Simulation summary

| Crystal | Symmetry | Method | Result |
|---|---|---|---|
| Ni1 S5 Y6 | C2/m | r²SCAN | C11 151 GPa; C12 41.1 GPa; C13 55.6 GPa; C22 152 GPa; C23 55.2 GPa; C33 136 GPa |
| Ho1 P1 S1 | Pnma | r²SCAN | C11 196 GPa; C12 15.7 GPa; C13 51.5 GPa; C22 222 GPa; C23 41.8 GPa; C33 172 GPa |
| Dy1 P2 Pt8 | C2/m | r²SCAN | C44 56.3 GPa; C55 60.7 GPa; C66 69.5 GPa; C15 0.0 GPa; C25 -10.3 GPa; C35 13.2 GPa |
| C11H20N2O3 | P1 | r2SCAN+rVV10 | C24 0.6 GPa; C25 0.4 GPa; C26 1.1 GPa; C34 2.2 GPa; C35 -0.2 GPa; C36 0.7 GPa |
| Bi3 In1 S6 | P21/m | r2SCAN+rVV10 | C44 32.6 GPa; C55 16.0 GPa; C66 20.2 GPa; C15 1.0 GPa; C25 1.0 GPa; C35 -3.2 GPa |
| C9H12ClN | P-1 | r2SCAN+rVV10 | C44 3.0 GPa; C55 2.9 GPa; C66 7.6 GPa; C14 0.3 GPa; C15 -1.7 GPa; C16 -3.8 GPa |
| Ta2NbS6 | C2/m | r2SCAN+rVV10 | C46 28.9 GPa |
| Ir2 Sr1 Zn3 | Cmcm | r²SCAN | C11 131 GPa; C12 58.6 GPa; C13 61.4 GPa; C22 176 GPa; C23 112 GPa; C33 177 GPa |
| Cu3 Mn2 O8 | P-1 | r2SCAN+U | C44 36.5 GPa; C55 41.4 GPa; C66 58.9 GPa; C14 -7.7 GPa; C15 43.5 GPa; C16 -19.6 GPa |
| Ir1 Mn3 Ti4 | Pmmm | r²SCAN | C11 284 GPa; C12 84.9 GPa; C13 82.1 GPa; C22 272 GPa; C23 114 GPa; C33 228 GPa |
| Ca1 H4 O8 P2 | P-1 | r²SCAN | C11 101 GPa; C12 31.8 GPa; C13 46.2 GPa; C22 71.4 GPa; C23 34.4 GPa; C33 89.4 GPa |
| Ba5 Cl2 O9 Ru2 | P63/mmc | r²SCAN | C11 106 GPa; C12 35.5 GPa; C13 30.7 GPa; C33 102 GPa; C44 12.6 GPa |
| Y4Mg3Au | P4/mmm | r²SCAN | C11 80.4 GPa; C12 42.9 GPa; C13 41.1 GPa; C33 61.1 GPa; C44 39.8 GPa; C66 41.5 GPa |
| CaNi2Ga5 | Immm | r²SCAN | C11 152 GPa; C12 62.5 GPa; C13 32.3 GPa; C22 160 GPa; C23 70.5 GPa; C33 150 GPa |
| Rh3 Si1 Zr2 | R-3m | r²SCAN | C11 363 GPa; C12 116 GPa; C13 133 GPa; C33 358 GPa; C44 56.6 GPa; C14 0.7 GPa |
| NaCo2(SO3)2(OH)·H2O | P-1 | r2SCAN+U+rVV10 | C24 -9.0 GPa; C25 -1.4 GPa; C26 1.5 GPa; C34 -16.5 GPa; C35 -0.3 GPa; C36 4.0 GPa |